strained Si(001)-2x1:H (+1.5% in-plane, negative for compression), reaction SiH4(g) + H* → SiH3* + H2(g) (exchange with a surface group; the molecule's Si atom gives one of its own H atoms to the leaving group, and takes the surface's) at a surface Si atom, lateral cell area of 2.44 nm² / transition-state theory on r²SCAN+rVV10 (remark: not checked against measurements) / base-10 logarithm of the per-site rate (s⁻¹, per free site) of barrier crossing from the gas at 1 Torr and 400 °C -11.2 / base-10 logarithm of the per-site rate (s⁻¹, per free site) of barrier crossing from the gas at 1 Torr and 600 °C -7.3 / base-10 logarithm of the per-site rate (s⁻¹, per free site) of barrier crossing from the gas at 1 Torr and 800 °C -4.8 / base-10 logarithm of the per-site rate (s⁻¹, per free site) of barrier crossing from the gas at 1 Torr and 1000 °C -3.1
α-cristobalite SiO₂(101) with 4.9 F atoms per nm², ligand transfer F* + SiCl3(CH3) → Cl* + SiFCl2(CH3), which hands Cl to a top Si atom (originally bonded to 3 O and 1 F), A = 1.63 nm² per surface cell / transition-state theory on HSE06-D3(BJ)//r²SCAN+rVV10 (remark: r2SCAN+rVV10 missed its lab check on barriers) / log10 of the rate per empty site in s⁻¹ for gas-phase reactant at 1 Torr crossing the barrier at 150 °C -20.0 / log10 of the rate per empty site in s⁻¹ for gas-phase reactant at 1 Torr crossing the barrier at 250 °C -16.1 / log10 of the rate per empty site in s⁻¹ for gas-phase reactant at 1 Torr crossing the barrier at 350 °C -13.4 / log10 of the kinetic constant in s⁻¹ for the adsorbed molecule passing over the barrier at 150 °C -13.3 / log10 of the kinetic constant in s⁻¹ for the adsorbed molecule passing over the barrier at 250 °C -8.5 / log10 of the kinetic constant in s⁻¹ for the adsorbed molecule passing over the barrier at 350 °C -5.3